Task: estimate the PBE result for ordered Ta₀.₅Nb₀.₅N in Pmm2.
Answer: lattice constant a 2.891 Å, lattice constant b 2.957 Å, lattice constant c 5.120 Å, density 11.45 g/cm³, mean distance to the nearest neighbour 2.228 Å and shortest distance from Nb to its first shell of neighbours 2.242 Å